Simulation summary

hexagonal B<sub>2</sub>C<sub>6</sub>Ca (space group P6/mmm, #191) was studied in HSE, where its net magnetic moment μ equals 0.0 μB per atom.

Within r²SCAN, orthorhombic B<sub>6</sub>Hf<sub>5</sub> (space group Cmmm, #65) is found to have a net magnetic moment μ of 0.0 μB per atom.

Within r²SCAN, Pd3S8 (space group P-1) is found to have a net magnetic moment μ of 0.0 μB per atom.

Within r²SCAN+rVV10, Tl4SI2 (space group Pbam) is found to have a net magnetic moment μ of 0.0 μB per atom.

Within r²SCAN, Mo2CoB2 (space group Immm) is found to have a net magnetic moment μ of 0.0 μB per atom.

L12 GeNi<sub>3</sub> was studied in r²SCAN, where its net magnetic moment μ equals 0.0 μB per atom.

monoclinic NiO<sub>4</sub>W was studied in r²SCAN+U, where its net magnetic moment μ equals 0.0 μB per atom.

orthorhombic Ge<sub>3</sub>LaNi (space group Cmmm, #65) was studied in r²SCAN, where its net magnetic moment μ equals 0.0 μB per atom.

Within r²SCAN, monoclinic Al<sub>3</sub>Ni<sub>7</sub> (space group C2/m, #12) is found to have a net magnetic moment μ of 0.0 μB per atom.

SrAs2O6 (space group P-31m) was studied in r²SCAN, where its net magnetic moment μ equals 0.0 μB per atom.

Within r²SCAN0, α-cristobalite SiO2 (space group P41212) is found to have a net magnetic moment μ of 0.0 μB per atom.

monoclinic C<sub>2</sub>Hf<sub>4</sub>O (space group C2/m, #12) was studied in r²SCAN, where its net magnetic moment μ equals 0.0 μB per atom.

Er2CoAl3 (space group P63/mmc) was studied in r²SCAN (remark: 4f moments left out), where its net magnetic moment μ equals 0.0 μB per atom.

Within r²SCAN, hexagonal N<sub>7</sub>Si<sub>4</sub>SrY (space group P6<sub>3</sub>mc, #186) is found to have a net magnetic moment μ of 0.0 μB per atom.

Within r²SCAN+rVV10, Au2BrCl3 (space group P-1) is found to have a net magnetic moment μ of 0.0 μB per atom.

Within r²SCAN+rVV10, BaCa2Si3O9 (space group P-1) is found to have a net magnetic moment μ of 0.0 μB per atom.